compound; symmetry; theory; ρ(300 K) with SOC for 8 nm × 8 nm wire [μΩ·cm]
ordered Hf₁.₅Ti₀.₅InC; #156; PBEsol; 17.7
Ta2Si; I4/mcm; PBEsol; 46.2